compound, case, theory, remark, result
amorphous gallium-zinc oxide (5:1 Ga:Zn), "Ga atom (bonded to 5 O at 1.90 to 1.96 Å) (the lower in coupling of 2 such), undefected host, quenched structure no. 4", LAK on r²SCAN geometries, such values missed their lab check; a learned potential made the glass, quadrupole coupling C_Q of ⁷¹Ga 5.2 MHz
amorphous indium-gallium oxide (1:5 In:Ga), "Ga atom (bonded to 4 O; to 5 O without the defect; 3.95 Å from the defect) at an O vacancy holding one H (charge +1; as H on metal; the missing O was bonded to 1 In and 2 Ga; nearest metals Ga at 1.7 Å, Ga at 1.8 Å, In at 2.6 Å, Ga at 3.3 Å and In at 3.7 Å)", DFT (r2SCAN), such values missed their lab check; a learned potential made the glass, quadrupole coupling C_Q of ⁷¹Ga -18.4 MHz; field-gradient asymmetry η 0.68
amorphous indium-gallium oxide (1:2 In:Ga), "Ga atom (bonded to 4 O; 3.92 Å from the defect) at interstitial H (charge -1; as H on metal; nearest metals Ga at 1.7 Å, Ga at 1.9 Å, In at 3.3 Å, Ga at 3.4 Å and Ga at 3.4 Å)", LAK on r²SCAN geometries, such values missed their lab check; a learned potential made the glass; usually not the lowest form at this charge, quadrupole coupling C_Q of ⁷¹Ga -8.2 MHz
amorphous-phase Ga2O3, "Ga atom (bonded to 4 O at 1.81 to 1.90 Å), undefected host, quenched structure no. 8", r²SCAN with semicore states, such values missed their lab check; a learned potential made the glass, quadrupole coupling C_Q of ⁷¹Ga 23.0 MHz
amorphous In-Ga-Zn oxide (In:Ga:Zn = 1:4:1), "Ga atom (bonded to 5 O; to 6 O without the defect; 2.38 Å from the defect) at an O vacancy (charge +2; the missing O was bonded to 3 Ga; nearest metals Ga at 2.4 Å, Ga at 2.8 Å, Ga at 2.9 Å, Ga at 3.2 Å and Ga at 3.3 Å)", DFT (r2SCAN), "such values missed their lab check; a learned potential made the glass; includes a lasting rearrangement of the glass; the sign means little, as η is near 1", quadrupole coupling C_Q of ⁷¹Ga 21.0 MHz; field-gradient asymmetry η 0.91
amorphous gallium-zinc oxide (1:1 Ga:Zn), "Ga atom (bonded to 4 O; 3.90 Å from the defect) at an O vacancy (charge +2; the missing O was bonded to 2 Ga and 1 Zn; nearest metals Zn at 1.6 Å, Ga at 2.2 Å, Ga at 2.6 Å, Zn at 3.2 Å and Ga at 3.3 Å)", DFT (r2SCAN), "such values missed their lab check; a learned potential made the glass; includes a lasting rearrangement of the glass; the sign means little, as η is near 1", quadrupole coupling C_Q of ⁷¹Ga -13.5 MHz; field-gradient asymmetry η 0.94
amorphous Ga-Zn oxide (Ga:Zn = 2:1), "Ga atom (with a share of the trapped electrons; neighbours O at 1.89, 1.90 and 2.06 Å; nearest metal Ga at 2.43 Å; 1.8 Å from the defect) at an O vacancy (charge 0; the missing O was bonded to 3 Ga; nearest metals Ga at 1.3 Å, Ga at 1.8 Å, Ga at 2.9 Å, Zn at 3.4 Å and Ga at 3.5 Å)", DFT (r2SCAN), such values missed their lab check; a learned potential made the glass; includes a lasting rearrangement of the glass, quadrupole coupling C_Q of ⁷¹Ga 30.8 MHz; field-gradient asymmetry η 0.82